First-principles data

Within r²SCAN on HSE06 geometries, a N dopant on an O site adjacent to a N dopant on an O site in B4 zinc monoxide (charge +1, spin 1/2, about C1 symmetry, nucleus: Zn with 2 O at 1.98 to 2.00 Å, 1 N at 2.10 Å and 1 Zn at 2.57 Å, 2.81 Å from the atom with the most spin) (remark: this charge is never the stable one; the isotropic part lacks core polarization) is found to have a ⁶⁷Zn isotropic hyperfine interaction A_iso of 19.3 MHz and a Zn-67 anisotropic HFCC A_dip (A∥ = A_iso + 2A_dip) of 4.97 MHz.
Within DD-PBE0 on HSE06 geometries, a vacancy on the Zn sublattice adjacent to a Sn dopant on an In site in indium gallium zinc oxide [P2/m, #10] (Ga and Zn ordered in rows, charge 0, spin 1/2, on the In site with 6 O at a mean 2.19 Å, about C1 symmetry, nucleus: Zn with 4 O at 1.97 to 1.99 Å, 1.99 Å from the atom with the most spin) (remark: this charge is never the stable one; the isotropic part lacks core polarization) is found to have a ⁶⁷Zn isotropic hyperfine interaction A_iso of -15.6 MHz and a Zn-67 anisotropic HFCC A_dip (A∥ = A_iso + 2A_dip) of -1.13 MHz.